First-principles data

KCdAs [P4/nmm] was studied in DFT-PBE, where its net magnetic moment μ equals 0.00 μB/atom.
CsK2Ag3Bi2 intermetallic [R-3m] was studied in DFT-PBE, where its average volume per atom equals 35.3 Å^3/atom.
Na2S [Pnma] was studied in DFT-r2SCAN, where its volumetric mass density equals 2.05 g/cc, its ΔE vs. competing phases equals 35 meV atom⁻¹ and its cohesive energy per atom equals 2.94 eV atom⁻¹. Measurements on Na2S (Fm-3m) find a cohesive energy of 204.7 kcal/mol (experimental atomization energy per formula unit). Measurements on Na2S (fluorite, Fm-3m) find a density of 1.85 g/cm³ (X-ray).
Within r2SCAN+rVV10, NiMnTc2O6 [R-3] is found to have an average volume per atom of 10.6 Å^3/atom.